According to r²SCAN+rVV10, CsPbI3 [P2_1/m] has a computed band-gap energy of 2.54 eV. At the DD-r²SCANH level, CaBe2N2 [I4/mcm] shows a computed band-gap energy of 4.43 eV.